{"compound": "AgVS2", "space_group": "R3m", "method": "SCAN", "density of states within about 0.2 eV of the Fermi energy [states/eV per atom]": 0.476, "Fermi velocity averaged over the Fermi surface [10⁵ m/s]": 3.754}
{"compound": "tetragonal Pt5ZnP", "space_group": "P4/mmm", "system": "at 2.5 GPa", "method": "DFT (r2SCAN)", "density of states within about 0.2 eV of the Fermi energy [states/eV per atom]": 0.415}
{"compound": "rhombohedral BaCa2Cu2Ga2", "space_group": "R-3m", "method": "optPBE-vdW", "density of states within about 0.2 eV of the Fermi energy [states/eV per atom]": 0.787}
{"compound": "hexagonal SrP", "space_group": "P63/mmc", "system": "started as NiAs type", "method": "DFT-LDA", "density of states within about 0.2 eV of the Fermi energy [states/eV per atom]": 1.165, "Fermi velocity averaged over the Fermi surface [10⁵ m/s]": 3.037}